Simulation summary

With HSE06, we obtain for substitutional hafnium on the molybdenum site (HfMo) (next to 6 Mo, 4 Nb and 4 Ti) in Ti-Nb-Mo compound Ti2NbMo3 in C2 (1 of 12 replaced) a substitution energy of 0.90 eV. Calculations on substitutional phosphorus on the sulfur site (PS) in Ag2HgGeSTe3 in Cm (1 of 4 replaced) with HSE06 (remark: doubtful: it includes the strain energy of another functional's geometry) yield a substitution energy of 1.38 eV.